Computed values

Calculations on tetragonal Mg2Sc2RhAg3 (space group I4/mmm, tetragonal) with OFR2 (remark: doubtful: it includes the strain energy of another functional's geometry) yield an energy of mixing from Sc4RhAg3 and Mg4RhAg3 in the P4/mmm structure of -15.89 meV/atom.